Computed values

tetragonal Ca2IrSn8 in P4/mmm, Y atom occupying a Ca lattice site, site fraction 1/8
functional: r2SCAN
length of lattice vector a: 4.689 Å
unit-cell parameter c: 12.54 Å
doped-site bond distance d_avg, averaged over the 13 nearest neighbours: 3.362 Å
change in average atomic volume: -0.271 %